DFT results

According to r2SCAN+rVV10, a free-standing (101) film of 8 cation layers cut from polar orthorhombic (Pca21) HfO2 (polar axis c, with 1 × (3 O replaced by 2 N) on each face per 36 Å² cell, faces named by its polarization as cut) (remark: not checked against measurements; the film left that phase as it relaxed, and what it became depends on the search) has a ⟨d_M–O⟩ for μ_3-O at the positive polar surface of 2.13 angstrom and an average Bader charge of 3-fold coordinated O on the positive polar surface of -1.33 e.